crystal & system & method & center-to-ligand Cd-I separation [Å] & iodine–cadmium–iodine angle [deg] \\
\hline
gaseous CdI2⁻ & doublet, anion of: cadmium diiodide & ωB97X-D3(BJ) & 2.779 & 119 \\